* demicheleite-(Cl) (BiSCl) (Pnma): r²SCAN+rVV10 shifted to the HSE06 gap calculated absorption onset relative to the band gap 0.40 eV, direct absorption onset at α = 10 μm⁻¹ 3.62 eV, α at 589 nm (direct transitions only) 0.00 per μm, maximum theoretical PV efficiency for a 0.5-micrometer-thick absorber (direct absorption only) 5.2 %
* RbY2Cu3S5 (Cmcm): r2SCAN meta-GGA average electron effective mass 0.74 mₑ